Computed values

Crystal  Functional  Remark  Result
one V atom on free-standing monolayer GaSe with one Se vacancy in the upper face  rev-vdW-DF2 on r²SCAN+rVV10 geometries  not checked against measurements; a trap on the path costs more to leave; from below, a trap on the path costs more to leave; assumes that the spin changes freely; leaving the opening costs more  barrier to pass through the sheet from where it lands (from above) 1.03 eV; barrier to pass through the sheet from where it lands (from below) 0.23 eV
one H atom on free-standing monolayer h-BN with a six-atom hole (one ring) whose 6 rim atoms each carry one H  HSE06-D3(BJ) on r²SCAN+rVV10 geometries  r2SCAN+rVV10 missed the one such barrier measured; a lower path may be missing; changing places with one of the sheet's atoms may be far easier; changing places with one of the sheet's atoms is probably far easier; partly strain, at r2SCAN+rVV10's lattice constant  barrier to pass through the sheet from where it lands 0.48 eV; energy relative to the free atom (at the transition state for passing through) 0.19 eV; energy relative to ½ H2 (at the transition state for passing through) 2.45 eV; energy relative to an adatom on the pristine sheet (at the transition state for passing through) 0.22 eV
one N atom on free-standing monolayer h-BN with a divacancy  RPBE-D3(0) on r²SCAN+rVV10 geometries  r2SCAN+rVV10 missed the one such barrier measured; bonds of the sheet break open; the top is no saddle, but the path's highest minimum; only between two bound sites, not for getting free; leaving the opening costs more; changing places with one of the sheet's atoms may be far easier; partly strain, at r2SCAN+rVV10's lattice constant  barrier to pass through the sheet from where it lands 0.00 eV
one O atom on free-standing graphene with a divacancy whose 4 rim atoms each carry one H  RPBE-D3(0) on r²SCAN+rVV10 geometries  r2SCAN+rVV10 missed the one such barrier measured; a trap on the path costs more to leave; only between two bound sites, not for getting free; partly strain, at r2SCAN+rVV10's lattice constant  barrier to pass through the sheet from where it lands 0.85 eV